DFT results

Task: estimate the r²SCAN+rVV10 with HSE06 band edges result for a substitutional Zr impurity at the Pr site (Zr_Pr) in CsPrS₂ (No. 166) (remark: further charges may be stable; 4f levels left out).
Answer: trap level Et − Ev (0/1+) 2.67 eV and trap depth Ec − Et (0/1+) 0.34 eV

Task: estimate the DD-RSH-CAM result for a substitutional Cr impurity at the Ti site (Cr_Ti) in K₂TiO₃ (No. 63).
Answer: trap level Et − Ev (1+/2+) 0.06 eV, trap depth Ec − Et (1+/2+) 7.40 eV, trap level Et − Ev (0/1+) 2.47 eV, trap depth Ec − Et (0/1+) 4.98 eV, trap level Et − Ev (1−/0) 4.25 eV and trap depth Ec − Et (1−/0) 3.20 eV

Task: estimate the r²SCAN+rVV10 with HSE06 band edges result for a Na vacancy (V_Na) in NaDySe₂ (No. 166) (remark: further charges may be stable; 4f levels left out).
Answer: trap level Et − Ev (1−/0) 0.06 eV and trap depth Ec − Et (1−/0) 2.56 eV

Q: What does hybrid DFT (HSE06) give for a substitutional N impurity at the S site (N_S) in ZrS₂ (No. 166) (6c site (0, 0, 0.21)) (remark: further charges may be stable)?
A: The trap level Et − Ev (1−/1+) is 0.12 eV and the trap depth Ec − Et (1−/1+) is 1.52 eV.

Q: What does hybrid DFT (HSE06) give for an O vacancy (V_O) in ZnInAlO₄ (No. 63) (on the 8g position, fractional coordinates 0.24, 0.51, 0.25) (remark: further charges may be stable)?
A: The trap level Et − Ev (0/2+) is 2.35 eV and the trap depth Ec − Et (0/2+) is 0.98 eV.

Q: What does hybrid DFT (HSE06) give for a C vacancy (V_C) in C₁₅H₁₅NSe₂ (No. 2) (Wyckoff site 2i, x = 0.19, y = 0.49, z = 0.4)?
A: The trap level Et − Ev (0/2+) is 0.46 eV and the trap depth Ec − Et (0/2+) is 3.33 eV.

Task: estimate the DFT (r2SCAN) result for a substitutional Ge impurity at the Al site paired with a substitutional Zr impurity at the Al site (Ge_Al–Zr_Al) in wurtzite AlN (remark: the host may rearrange around Ge_Al–Zr_Al(-2)).
Answer: trap level Et − Ev (2−/1−) 4.71 eV

Task: estimate the r²SCAN with HSE06 band edges result for F on O's site in γ-TeO2 (P212121) (site 4a at 0.17 0.25 0.22).
Answer: trap level Et − Ev (1−/1+) 2.75 eV and trap depth Ec − Et (1−/1+) 1.50 eV

Task: estimate the hybrid DFT (HSE06) result for a substitutional In impurity at the Cd site (In_Cd) in ordered Cd₀.₂₅Zn₀.₇₅O (No. 31) (remark: further charges may be stable).
Answer: trap level Et − Ev (0/1+) 1.96 eV and trap depth Ec − Et (0/1+) 0.02 eV

Task: estimate the r²SCAN+rVV10 with HSE06 band edges result for interstitial H (Hᵢ) in CuHg₂AlSe₄ (No. 82).
Answer: trap level Et − Ev (0/1+) 0.87 eV and trap depth Ec − Et (0/1+) 0.00 eV

Q: What does r²SCAN with HSE06 band edges give for Sr vacancy in Sr6TiO8 (Fm-3m)?
A: The trap level Et − Ev (2−/1−) is 1.35 eV and the trap depth Ec − Et (2−/1−) is 3.40 eV.

Task: estimate the DD-RSH-CAM result for Al on Zn's site in La3ZnAlS7 (P63).
Answer: trap level Et − Ev (0/1+) 2.69 eV, trap depth Ec − Et (0/1+) 1.00 eV, trap level Et − Ev (1−/0) 2.87 eV and trap depth Ec − Et (1−/0) 0.81 eV